First-principles data

r2SCAN predicts that hexagonal NaZn4AsTe3 (space group P63mc) has a magnetic moment of 0.00 μB per atom.
r²SCAN's bands with HSE06's correction to the gap (with spin-orbit coupling) predicts that tetragonal AgHoTe2 (space group P-421m) (remark: 4f levels left out) has a calculated electronic band gap E_g with SOC included of 1.36 eV.
HSE06 predicts that double perovskite Pb2MgTeO6 (space group R-3) has a calculated direct gap E_g^dir of 4.35 eV, a calculated density of 8.64 g/cm^3 and an energy relative to competing phases of 21 meV/atom.
optB86b-vdW predicts that monoclinic LuTiO3Br (space group C2/m) has a cell volume per atom of 15.2 Å³/atom.